Simulation summary

| formula | symmetry | case | method | mean outward shift of the defect site's first shell of neighbours [Å] | largest shift of a host atom [Å] |
|---|---|---|---|---|---|
| 3C-silicon carbide | F-43m | Vac_Si[0] center, calculated in a cell of 54 atoms | PBE | 0.188 | 0.188 |
| NbWSe4 | P-6m2 | neutral W vacancy, 24-atom cell | PBE+D3(BJ) | 0.007 | 0.069 |
| VScS2Se2 | P3m1 | S_Se[0] center (next to 3 Sc), calculated in a cell of 24 atoms | PBE+D3(BJ) | -0.035 | 0.040 |
| Mg5Zn2O7 | P-1 | neutral Zn vacancy, 28-atom cell | PBE | 0.118 | 0.157 |
| calcite-type GaBO3 | R-3c | neutral B vacancy, 40-atom cell | PBEsol | 0.037 | 0.040 |
| NbW3S7Se | Pm | neutral S vacancy (site 1 of 7), 24-atom cell | PBE+D3(BJ) | -0.049 | 0.082 |
| TaSi3C4 | P3m1 | Vac_Ta[0] center, calculated in a cell of 32 atoms | PBEsol | 0.029 | 0.145 |
| Ga3In3PAs5 | Pmm2 | Vac_In[0] center (next to 2 As and 2 P), calculated in a cell of 24 atoms | r2SCAN | -0.320 | 0.511 |
| TlGeI3 | Cmcm | Vac_Ge[0] center, calculated in a cell of 30 atoms | r2SCAN | 0.144 | 0.944 |
| GaIn2ScO6 | R3 | Vac_Ga[0] center, calculated in a cell of 40 atoms | PBEsol | 0.213 | 0.261 |
| MoTiN2 | P-6m2 | Vac_N[0] center, calculated in a cell of 36 atoms | LDA | 0.011 | 0.048 |
| Cu2Ru5NbTa6 | Pm | Vac_Ru[0] center (site 1 of 5), calculated in a cell of 28 atoms | PBEsol | -0.037 | 0.419 |
| Se | P3121 | neutral Se vacancy, 27-atom cell | PBEsol | -0.047 | 0.174 |
| ordered MoS0.25Se1.75 | P3m1 | Vac_Se[0] center (site 1 of 7), calculated in a cell of 36 atoms | r2SCAN+D3(BJ) | -0.026 | 0.054 |
| CdPbTe2 | R-3m | Te_Pb[0] center, calculated in a cell of 28 atoms | PBEsol | -0.048 | 0.055 |
| ordered Ge0.75Si0.25 | C2/m | Si_Ge[0] center (next to 4 Ge), biaxial ε∥ = +1% on (11-20), 32 atoms/cell | LDA | -0.033 | 0.043 |
| FeNiN | P4/mmm | neutral Fe-on-Ni antisite, 24-atom cell | PBE | 0.005 | 0.033 |
| TaSnS4 | P2/m | neutral S vacancy (next to 2 Sn and 1 Ta), 24-atom cell | PBE+D3(BJ) | 0.038 | 0.459 |
| CuAlTi2O6 | R3 | neutral O vacancy (site 1 of 2), 40-atom cell | PBEsol | -0.181 | 0.857 |
| ordered GaP0.75As0.25 | Amm2 | Ga_P[0] center (site 1 of 2), calculated in a cell of 32 atoms | PBE | 0.066 | 0.092 |
| ordered Hf0.5Zr0.5Br4 | P2 | Vac_Br[0] center (site 4 of 4), calculated in a cell of 30 atoms | PBE+D3(BJ) | 0.342 | 0.435 |
| zirconium carbosulfide MAX phase | - | Vac_Zr[0] center, calculated in a cell of 32 atoms | r2SCAN | 0.124 | 0.124 |
| TiZrHfN3 | P3m1 | Vac_N[0] center (next to 3 Ti and 3 Zr), calculated in a cell of 24 atoms | PBEsol | 0.066 | 0.098 |
| alpha-silicon nitride | - | Vac_N[0] center (site 2 of 4), calculated in a cell of 28 atoms | PBE | -0.067 | 0.073 |
| Rh2NdSi2 | I4/mmm | Vac_Rh[0] center, calculated in a cell of 25 atoms | PBEsol | -0.180 | 0.189 |
| ordered Mg0.5Zn0.5O | P3m1 | Vac_O[0] center (next to 1 Mg and 3 Zn), biaxial ε∥ = +1.5% on (0001), 36 atoms/cell | LDA | -0.114 | 0.216 |
| ordered Ga0.5Al0.5P | P1 | Vac_Ga[0] center (site 2 of 2), calculated in a cell of 32 atoms | PBEsol | -0.167 | 0.209 |
| ordered In0.4Ga0.6Sb | P1 | Vac_Sb[0] center (site 2 of 5), calculated in a cell of 30 atoms | r2SCAN | -0.342 | 0.608 |
| CoFe2 | R32 | Fe_Co[0] center, calculated in a cell of 24 atoms | PBEsol | -0.004 | 0.007 |
| Ti3NbCN3 | R3m | neutral Ti vacancy (site 1 of 3), 32-atom cell | PBE | 0.077 | 0.092 |
| ordered In0.5Ga0.5P0.5Sb0.5 | P3m1 | P_In[0] center, biaxially strained by -2.4% in the (0001) plane (ordered-cell indices), supercell of 36 atoms | PBE | -0.138 | 0.276 |
| Na2FeCoF6 | C2/m | neutral Na vacancy, 30-atom cell | LDA | 0.110 | 0.208 |